Calculated properties

Eu2SnO4 (Pbam, no. 55) by r2SCAN+U -> average europium spin moment with its induced spin polarisation included 6.99 Bohr magnetons
Sc8CoCu2 (C2/m) by r2SCAN meta-GGA -> average cobalt spin moment with its induced spin polarisation included 0.79 Bohr magnetons
MgNiP2O7 (P-1, no. 2) by r2SCAN+U -> average nickel spin moment with its induced spin polarisation included 2 Bohr magnetons
Fr3FeH6 (Fm-3m, no. 225) by r2SCAN meta-GGA -> average iron spin moment with its induced spin polarisation included 1 Bohr magnetons
FeAl5 (I4/mcm, no. 140) by r2SCAN meta-GGA (remark: With all its spins parallel, the crystal lies 8.3 meV per spin above this order in r2SCAN, which is far less than in the model. So its spins don't follow the model, and none of these values can be relied on) -> average iron spin moment with its induced spin polarisation included 1.06 Bohr magnetons
BaCr(AsO4)2 (C2/m) by r2SCAN+U -> average chromium spin moment with its induced spin polarisation included 2 Bohr magnetons
FeGa2Se4 (I-4, no. 82) by r2SCAN meta-GGA -> average iron spin moment with its induced spin polarisation included 4 Bohr magnetons
VSnSb (Fmmm, no. 69) by r2SCAN meta-GGA (remark: With all its spins parallel, the crystal lies 156 meV per spin above this order in r2SCAN, which is far less than in the model. So its spins don't follow the model, and none of these values can be relied on) -> average vanadium spin moment with its induced spin polarisation included 1.69 Bohr magnetons
BaAgRu2O8 (C2/m, no. 12) by r2SCAN meta-GGA -> average ruthenium spin moment with its induced spin polarisation included 1.49 Bohr magnetons
CsCr(SO4)2 (P-3, no. 147) by r2SCAN+U -> average chromium spin moment with its induced spin polarisation included 3 Bohr magnetons
Sr3CaMnO6 (R-3c, no. 167) by r2SCAN+U -> average manganese spin moment with its induced spin polarisation included 3 Bohr magnetons
BaRh(PO4)2 (C2/m, no. 12) by r2SCAN meta-GGA -> average rhodium spin moment with its induced spin polarisation included 1 Bohr magnetons
Cd2CoBr6 (P-31m) by r2SCAN+U+rVV10 -> average cobalt spin moment with its induced spin polarisation included 3 Bohr magnetons
Rb2NaWF6 (Fm-3m) by r2SCAN+U -> average tungsten spin moment with its induced spin polarisation included 3 Bohr magnetons
CrSnO4 (C2/m, no. 12) by r2SCAN+U -> average chromium spin moment with its induced spin polarisation included 2 Bohr magnetons
Mn3Al9Ge (P6_3/mmc, no. 194) by r2SCAN meta-GGA (remark: With all its spins parallel, the crystal lies 3.6 meV per spin above this order in r2SCAN, which is far more than in the model. So its spins don't follow the model, and none of these values can be relied on) -> average manganese spin moment with its induced spin polarisation included 1.98 Bohr magnetons
CuFeIBr3 (P1, no. 1) by r2SCAN+U+rVV10 -> average iron spin moment with its induced spin polarisation included 5 Bohr magnetons
HfFe2Al5 (I4/mmm, no. 139) by r2SCAN meta-GGA -> average iron spin moment with its induced spin polarisation included 2.26 Bohr magnetons
Ni5Ru (Cmmm, no. 65) by r2SCAN meta-GGA -> average ruthenium spin moment with its induced spin polarisation included 1.66 Bohr magnetons
V12MnAl3 (Pmmm, no. 47) by r2SCAN meta-GGA -> average manganese spin moment with its induced spin polarisation included 1.96 Bohr magnetons
CaLaMnTiO6 (Pc, no. 7) by r2SCAN+U -> average manganese spin moment with its induced spin polarisation included 4 Bohr magnetons
lanthanum manganese oxide (Pnma, no. 62) by r2SCAN meta-GGA -> average manganese spin moment with its induced spin polarisation included 3.99 Bohr magnetons
CrV3O10 (P-4m2) by r2SCAN meta-GGA -> average chromium spin moment with its induced spin polarisation included 1 Bohr magnetons
BaWF7 (P2_1/m, no. 11) by r2SCAN+U -> average tungsten spin moment with its induced spin polarisation included 1 Bohr magnetons
Ag2MnSnS4 (Pmn2_1, no. 31) by r2SCAN meta-GGA -> average manganese spin moment with its induced spin polarisation included 5 Bohr magnetons
Ba3Rh2ZrO9 (P6_3/mmc, no. 194) by r2SCAN meta-GGA -> average rhodium spin moment with its induced spin polarisation included 1 Bohr magnetons
LiBa3Os2O9 (P6_3/mmc, no. 194) by r2SCAN meta-GGA -> average osmium spin moment with its induced spin polarisation included 1.49 Bohr magnetons
RbSrCrF6 (Imma, no. 74) by r2SCAN+U -> average chromium spin moment with its induced spin polarisation included 3 Bohr magnetons
Cs2CoMnS4 (Fddd, no. 70) by r2SCAN meta-GGA -> average cobalt spin moment with its induced spin polarisation included 3.3 Bohr magnetons, average manganese spin moment with its induced spin polarisation included 3.3 Bohr magnetons
Li2FeF6 (P4_2/mnm, no. 136) by r2SCAN+U -> average iron spin moment with its induced spin polarisation included 4 Bohr magnetons
BiIn2RuO8 (Cmmm, no. 65) by r2SCAN meta-GGA -> average ruthenium spin moment with its induced spin polarisation included 1 Bohr magnetons
Na2AgPdBr6 (P1) by r2SCAN meta-GGA -> average palladium spin moment with its induced spin polarisation included 0.99 Bohr magnetons